Computed values

compound & symmetry & theory & magnetization M [μB/atom] \\
\hline
ordered Ge$_{0.25}$Si$_{0.75}$ & P$\bar{4}$m2, #115 & r²SCAN+rVV10 & 0.00 \\